Calculated properties

Within vdW-DF-cx, triclinic potassium rhodium tin bromide (KRhSnBr₆) (space group P1) is found to have a density ρ of 4.71 g/cm^3.
Within r²SCAN, rhombohedral Ti-Fe-Co-Sn compound TiFeCoSn (space group R3̄m) is found to have a density ρ of 8.31 g/cm^3, a ΔE vs. competing phases of 54 meV/atom, an E_coh per atom of 4.58 eV per atom and a density of states at the Fermi level of 0.32 per eV per atom.
monoclinic Li₂BeGeO₄ (space group Pc) was studied in PBE, where its magnetization M equals 0.00 Bohr magnetons per atom.
Within r²SCAN, monoclinic lead iron telluride (PbFe₃Te₃) (space group P2₁/m) is found to have a volume of 23.3 Å3/atom.
tellurantimony (Sb₂Te₃) was studied in r2SCAN+D4, where its density ρ equals 6.28 g/cm^3. When it is measured, the density is 6.5 g/cm³ (rhombohedral).
Within r²SCAN, trigonal strontium rhodium arsenide (SrRh₂As₂) (space group P3₂21) is found to have a magnetization M of 0.00 Bohr magnetons per atom.
L12 VPt₃ was studied in PBE, where its density ρ equals 17.55 g/cm^3, its ΔE vs. competing phases equals 21 meV/atom, its E_coh per atom equals 5.94 eV per atom and its density of states at the Fermi level equals 1.15 per eV per atom.
rhombohedral Cu₃MnSeS₃ (space group R3m) was studied in r2SCAN+rVV10, where its magnetization M equals 0.00 Bohr magnetons per atom.